Simulation summary

amorphous HfO2 surface with OH at an areal density of 6.7 nm⁻², Cl atom (bonded to Hf of the surface) of reacted SiH3Cl (split into SiH3 (on O) and Cl (on Hf)), coverage 0.84 per nm²
functional: r2SCAN on r2SCAN+rVV10 geometries
remark: one small patch, and a learned potential made the glass; other products may be lower
Bader charge on Cl in the ground state: -0.72 e
Bader charge on Cl in the core-hole state, including the charge of the hole: 0.04 e
core-hole-induced increase in the adsorbate's Bader electron count (overestimates CT): 0.20

β-Si3N4(0001) (6.0 NH2/nm², 6.0 NH/nm²), Cl atom (in Cl5H5HfN3Si2; bonded to Si; Cl-Si 2.04 Å; one of 4 alike) of the adsorbed product of the step Hf-N-H* + Si2Cl6 → Hf-N-Si(SiCl3)Cl2* + HCl (earlier: HfCl4 binds at N-H and loses Cl as HCl, then NH3 replaces the grafted group's Cl with NH2, releasing HCl (three times); SiCl3 = trichlorosilyl), coverage 0.67 per nm²
functional: r2SCAN on r2SCAN+rVV10 geometries
remark: the product may have lower forms
Bader charge on Cl in the ground state: -0.73 e
Bader charge on Cl in the core-hole state, including the charge of the hole: 0.02 e
core-hole-induced increase in the adsorbate's Bader electron count (overestimates CT): 0.11
initial-state Cl 2p3/2 CLS range over like atoms (max − min): 0.96 eV

clean (111) surface of iridium, Cl atom (in Cl3W; bonded to W) of the adsorbed product of the step WCl4* → WCl3* + Cl* (earlier: WCl5 dissociates at its bond to Cl), coverage 0.98 per nm²
functional: r2SCAN on r2SCAN+rVV10 geometries
remark: the product may have lower forms
Bader charge on Cl in the ground state: -0.55 e

non-crystalline Al2O3 carrying 7.2 fluorine atoms per nm² of surface, Cl atom (bonded to Cl) of intact adsorbed Cl2, coverage 0.90 per nm²
functional: r2SCAN on r2SCAN+rVV10 geometries
remark: one small patch, and a learned potential made the glass; the surface is metastable, as it has a lower form; less sure, as electrons probably drifted into a level that the hole pulls down
Bader charge on Cl in the core-hole state, including the charge of the hole: 0.47 e
core-hole-induced increase in the adsorbate's Bader electron count (overestimates CT): 0.42

clean (111) surface of copper, Cl atom (bonded to Al; Cl-Al 2.08 Å) of intact adsorbed Al2Cl6, coverage 1.14 per nm²
functional: r2SCAN on r2SCAN+rVV10 geometries
remark: partly dissociated, with a bond stretched by over 18%; at best metastable, as a reacted form is lower
Bader charge on Cl in the ground state: -0.78 e

Si(100)-(2×1):H,NH2 with one of each on every dimer and all NH2 along the same edge of the row, Cl atom (bonded to 3 F, and to N of the surface) of intact adsorbed ClF3, coverage 0.85 per nm²
functional: r2SCAN on r2SCAN+rVV10 geometries
remark: at best metastable, as a reacted form is lower
Bader charge on Cl in the ground state: 1.04 e

clean AlN(10-10) surface, Cl atom (bonded to Cl) of intact adsorbed Cl2, coverage 1.08 per nm²
functional: r2SCAN on r2SCAN+rVV10 geometries
remark: at best metastable, as a reacted form is lower
Bader charge on Cl in the ground state: -0.28 e
Bader charge on Cl in the core-hole state, including the charge of the hole: 0.19 e
core-hole-induced increase in the adsorbate's Bader electron count (overestimates CT): 0.52

bare Al(111), Cl atom (bonded to Si, and to Al of the surface; one of 2 alike) of intact adsorbed SiHCl3, coverage 0.91 per nm²
functional: r2SCAN on r2SCAN+rVV10 geometries
remark: partly dissociated, with a bond stretched by over 18%; at best metastable, as a reacted form is lower
Bader charge on Cl in the ground state: -0.80 e
Bader charge on Cl in the core-hole state, including the charge of the hole: -0.13 e
core-hole-induced increase in the adsorbate's Bader electron count (overestimates CT): 0.42

clean diamond(100) in the symmetric-dimer (2×1) structure, Cl atom (bonded to Hf; Cl-Hf 2.35 Å) of intact adsorbed HfCl4, coverage 0.99 per nm²
functional: r2SCAN on r2SCAN+rVV10 geometries
remark: a lower magnetic state wasn't used
Bader charge on Cl in the ground state: -0.61 e
Bader charge on Cl in the core-hole state, including the charge of the hole: 0.10 e
core-hole-induced increase in the adsorbate's Bader electron count (overestimates CT): 0.29

pristine (001) facet of C54-type TiSi2, Cl atom (bonded to Ti of the surface; Cl-surface Ti 2.26 Å; one of 2 alike) of reacted GeCl4 (split into Ge (on Si) and 4 × Cl (on Ti)), coverage 0.64 per nm²
functional: r2SCAN on r2SCAN+rVV10 geometries
remark: the thin slab distorts; the surface is metastable, as it has a lower form; other products may be lower
Bader charge on Cl in the ground state: -0.61 e
Bader charge on Cl in the core-hole state, including the charge of the hole: -0.01 e
core-hole-induced increase in the adsorbate's Bader electron count (overestimates CT): 0.50

clean NiAl(110) surface, Cl atom (bonded to Nb, and to Al of the surface; one of 4 alike) of intact adsorbed NbCl5, coverage 1.08 per nm²
functional: r2SCAN on r2SCAN+rVV10 geometries
Bader charge on Cl in the ground state: -0.74 e
Bader charge on Cl in the core-hole state, including the charge of the hole: -0.10 e
core-hole-induced increase in the adsorbate's Bader electron count (overestimates CT): 0.59

bare MgO(100), Cl atom (in Cl3Si; bonded to Si, and to Mg of the surface; Cl-Si 2.07 Å, Cl-surface Mg 2.68 Å) of the adsorbed product of the step Si2Cl6 → SiCl3* + SiCl3* (SiCl3 = trichlorosilyl), coverage 0.71 per nm²
functional: r2SCAN on r2SCAN+rVV10 geometries
remark: the product may have lower forms
Bader charge on Cl in the ground state: -0.77 e
Bader charge on Cl in the core-hole state, including the charge of the hole: -0.01 e
core-hole-induced increase in the adsorbate's Bader electron count (overestimates CT): 0.13

surface-hydroxylated anatase TiO2(001) (4.7 OH_t/nm²), Cl atom (bonded to 2 F, and to O of the surface) of intact adsorbed ClF3, coverage 0.78 per nm²
functional: r2SCAN on r2SCAN+rVV10 geometries
remark: the real surface's full reconstruction is left out; partly dissociated, with a bond stretched by over 18%
Bader charge on Cl in the ground state: 1.13 e